Mn5Ir2PtTe2 (P4/nmm) | GGA-PBE | total magnetic moment per atom: 0.00 μB/atom
B2 RuSc | GGA-PBEsol | total magnetic moment per atom: 0.00 μB/atom
Co3Al intermetallic (Fm-3m, no. 225) | r²SCAN | total magnetic moment per atom: 1.22 μB/atom
InBa2O3Br (P4/nmm, no. 129) | r²SCAN | total magnetic moment per atom: 0.00 μB/atom
MnBiAsO (P4/nmm) | r2SCAN+rVV10 | total magnetic moment per atom: 0.00 μB/atom
MnCo4Be intermetallic (P4/nmm, no. 129) | r²SCAN | total magnetic moment per atom: 1.52 μB/atom
Zn2NiCo2Se5 (zinc nickel cobalt selenide) (P-4m2, no. 115) | r²SCAN | total magnetic moment per atom: 0.00 μB/atom
SrCa(OH)4 (I41/a) | r²SCAN | total magnetic moment per atom: 0.00 μB/atom